DFT results

Q: What does HSE06 at r2SCAN's lattice give for a substitutional Sn impurity complexed with a substitutional N impurity in diamond cubic Si (Fd3̄m) (charge -1, Cs but nearly C3v symmetry, local vibrational mode: the 2nd highest of 2)?
A: The harmonic frequency calculated in the 64-atom host supercell with one k-point is 650 cm-1.

Task: estimate the DFT (PBEsol) result for the band of the bend of OH bonded to two Al (mixed with the rock of CH3 bonded to Si; the 3rd highest in wavenumber of 3 such; 2 modes per cell) at the reacting site after the step O-H* + SiMe3Cl → O-SiMe3* + HCl on OH-terminated α-Al₂O₃(0001) with 15.3 bridging OH nm⁻² (1.4 nm² per periodic cell) (remark: such values missed their lab check in r2SCAN+rVV10; the product may have lower forms).
Answer: harmonic band position averaged over modes with intensities as weights 778 cm-1

Q: What does r2SCAN+rVV10 give for the band of the wag of CH2 bonded to two C (one mode per cell) at the reacting site after the step O-H* + Si(nPr)Cl3 → O-Si(nPr)Cl2* + HCl on amorphous SiO2 with 4.1 OH per nm² (1.5 nm² cell) (remark: such values missed their lab check in r2SCAN+rVV10; one small patch, and a learned potential made the glass; the product may have lower forms)?
A: The harmonic frequency is 1357 cm-1.

Task: estimate the rev-vdW-DF2 result for the band of the scissor of NH2 bonded to Si (one mode per cell) at the reacting site after the step N-MoCl4* + NH3 → N-MoCl3(NH2)* + HCl (earlier: MoCl5 binds at N-H and loses Cl as HCl; one surface proton had also moved) on β-phase Si₃N₄ (0001) surface with areal densities of 6.0 NH₂/nm² and 6.0 NH/nm² (1.5 nm² per periodic cell) (remark: such values missed their lab check in r2SCAN+rVV10; the product may have lower forms).
Answer: harmonic frequency 1485 cm-1

Q: What does rev-vdW-DF2 give for the band of the Ge-Cl stretch of Cl bonded to Ge (mixed with the motion of the slab's own bonds; 9 modes per cell) on Ge(111) with 100% of its topmost atoms present as Ge–Cl (one Cl each) (1.2 nm² per periodic cell)?
A: The harmonic band position averaged over modes with intensities as weights is 414 cm-1.

Q: What does HSE06 at r2SCAN's lattice give for an interstitial H atom complexed with the C self-interstitial in cubic diamond (C) (charge -1, Cs symmetry, local vibrational mode: the 2nd highest of 7 found about its light atoms)?
A: The harmonic vibrational frequency is 1892 cm-1.

Q: What does DFT (r2SCAN) give for an interstitial O atom in hexagonal GaN (charge 0, Cs symmetry, local vibrational mode: the 2nd highest of 3, in a phonon gap) (remark: its lab check passed, but had no case like this)?
A: The harmonic vibrational frequency is 451 cm-1, the harmonic wavenumber after ¹⁶O → ¹⁸O isotopic substitution of the defect's oxygen is 448 cm-1 and the harmonic wavenumber after ¹⁴N → ¹⁵N isotope substitution at an N site 1.46 Å from the defect O atom is 442 cm-1.

Task: estimate the DFT (r2SCAN) result for Mg on Si's site next to Si on C's site in 4H-SiC (P63mc) (4H polytype, charge 0, C3v symmetry, local vibrational mode: the 2nd highest of 2, mostly of atoms other than the defect's Mg, 2-fold degenerate, in a phonon gap) (remark: its lab check passed, but had no case like this).
Answer: harmonic vibrational frequency 643 cm-1 and harmonic frequency from the reduced set of displacements used to compare functionals 645 cm-1